DFT results

HSE06 run on Cd2SeS in P-4m2 finished: theoretical band gap = 1.67 eV